Relaxed structures from a DFT study of the reaction Mo(N(CH3)2)4* → Mo(N(CH3)2)3* + N(CH3)2* on Si-terminated tetragonal MoSi2(112) precovered with 4.8 H per nm²

They can include metastable forms and reference structures, such as a clean host or a free molecule. Learned potentials proposed many of the starting structures, and made any amorphous part.

A slab (H8Mo32Si80), relaxed in rev-vdW-DF2 with the first 64 atoms held:
120
Lattice="12.8556 0 0 -0.0108 12.8556 0 0 0 27.5" pbc="T T F"
Si 0.033 0.033 6
Si 6.461 0.033 6
Si 3.244 3.247 6
Si 9.672 3.247 6
Si 0.028 6.461 6
Si 6.456 6.461 6
Si 3.239 9.675 6
Si 9.667 9.675 6
Si 4.03 0.817 6.673
Si 10.458 0.817 6.673
Si 0.814 4.031 6.673
Si 7.242 4.031 6.673
Si 4.025 7.245 6.673
Si 10.453 7.245 6.673
Si 0.808 10.459 6.673
Si 7.236 10.459 6.673
Mo 1.63 1.631 7.321
Mo 8.058 1.631 7.321
Mo 4.841 4.845 7.321
Mo 11.269 4.845 7.321
Mo 1.624 8.059 7.321
Mo 8.052 8.059 7.321
Mo 4.836 11.273 7.321
Mo 11.263 11.273 7.321
Si 5.657 2.445 7.968
Si 12.085 2.445 7.968
Si 2.44 5.659 7.968
Si 8.868 5.659 7.968
Si 5.652 8.873 7.968
Si 12.079 8.873 7.968
Si 2.435 12.087 7.968
Si 8.863 12.087 7.968
Si 0.015 0.015 8.641
Si 6.443 0.015 8.641
Si 3.226 3.229 8.641
Si 9.654 3.229 8.641
Si 0.01 6.443 8.641
Si 6.438 6.443 8.641
Si 3.221 9.657 8.641
Si 9.649 9.657 8.641
Mo 4.042 0.829 9.289
Mo 10.47 0.829 9.289
Mo 0.826 4.043 9.289
Mo 7.253 4.043 9.289
Mo 4.037 7.257 9.289
Mo 10.465 7.257 9.289
Mo 0.82 10.471 9.289
Mo 7.248 10.471 9.289
Si 1.642 1.643 9.937
Si 8.069 1.643 9.937
Si 4.853 4.857 9.937
Si 11.281 4.857 9.937
Si 1.636 8.071 9.937
Si 8.064 8.071 9.937
Si 4.847 11.285 9.937
Si 11.275 11.285 9.937
Si 5.639 2.427 10.609
Si 12.066 2.427 10.609
Si 2.422 5.641 10.609
Si 8.85 5.641 10.609
Si 5.633 8.855 10.609
Si 12.061 8.855 10.609
Si 2.417 12.069 10.609
Si 8.845 12.069 10.609
Mo 0.011 0.021 11.258
Mo 6.443 0.007 11.255
Mo 3.225 3.237 11.259
Mo 9.656 3.245 11.268
Mo 6.451 6.442 11.257
Mo 0.01 6.457 11.268
Mo 9.664 9.646 11.265
Mo 3.216 9.653 11.253
Si 0.807 4.033 11.845
Si 4.028 7.234 11.844
Si 4.033 0.806 11.866
Si 10.456 0.81 11.869
Si 7.244 4.022 11.869
Si 10.436 7.257 11.885
Si 0.805 10.459 11.875
Si 7.226 10.454 11.868
Si 1.65 1.613 12.733
Si 4.848 4.834 12.739
Si 11.261 4.835 12.732
Si 1.619 8.072 12.713
Si 8.05 1.632 12.762
Si 8.05 8.066 12.763
Si 4.841 11.268 12.771
Si 11.249 11.289 12.762
Mo 5.631 2.409 13.12
Mo 2.411 12.065 13.116
Mo 8.833 12.063 13.124
Mo 12.052 2.414 13.169
Mo 2.404 5.615 13.188
Mo 8.831 5.625 13.213
Mo 5.616 8.834 13.158
Mo 12.052 8.85 13.209
Si 0.019 0.055 13.847
Si 0.047 6.431 13.835
Si 6.431 6.451 13.839
Si 6.483 0.026 13.856
Si 3.308 3.19 13.858
Si 9.633 3.242 13.858
Si 3.184 9.726 13.85
Si 9.671 9.672 13.857
Si 0.891 3.831 14.301
Si 3.893 7.32 14.301
Si 4.064 0.7 14.468
Si 10.262 0.894 14.487
Si 7.04 4.077 14.484
Si 10.619 6.987 14.501
Si 7.321 10.318 14.468
Si 0.658 10.555 14.488
H 9.059 6.044 14.907
H 12.441 9.009 14.913
H 4.058 0.753 15.977
H 10.364 0.883 15.993
H 7.102 4.136 15.99
H 10.674 7.1 15.996
H 7.281 10.337 15.977
H 0.75 10.604 15.987
